- ErNiAs (F-43m): N12 lowest Γ-point phonon frequency excluding acoustic modes (imaginary reported as negative) 152.7 1/cm
- Al2Ga3N3As2 (Cm): r2SCAN mean distance d_avg of the 4 nearest atoms from the As site 2.365 Å
- WZr8 (I4/mmm): vdW-DF-cx theoretical electronic band gap 0.00 eV
- ordered Sn0.5Si0.5O2 (F-43m): SevenNet-l3i5 (machine-learned potential) lowest Γ-point phonon frequency excluding acoustic modes (imaginary reported as negative) -116.2 1/cm
- delta-GaSe, shear strain of +3.6% between the [11-20] and [0001] directions: HSE06+D3 average distance from each atom to its closest neighbor 2.453 Å, minimum distance from Se to its nearest neighbors 2.456 Å, longest Se–neighbour distance in the first coordination sphere 2.459 Å
- layered perovskite MnK2F4: LDA+U magnetization M 0.71 μ_B/atom
- RuO4 (C2/c): vdW-DF theoretical electronic band gap 2.32 eV
- ordered ZnAs0.75P1.25 (P1), in the Cd4As3P5 lattice: LMBJ theoretical lowest direct bandgap 1.978 eV
- GaAgCl4 (P-1): rev-vdW-DF2 mean atomic volume 26.7 Å3/atom
- Au2CuSb4 (R-3m): AM05 mean atomic volume 22.9 Å3/atom
- GaNiF6 (R-3), FM ordering: PBEsol mean atomic volume 11.2 Å3/atom
- PuRu2 (Fd-3m): r2SCAN (remark: doubtful) density of electronic states g(E) within roughly 0.2 eV on either side of the Fermi level 1.485 states/eV per atom, DOS spin polarization near E_F 65.47 %, maximum local spin moment 5.040 Bohr magnetons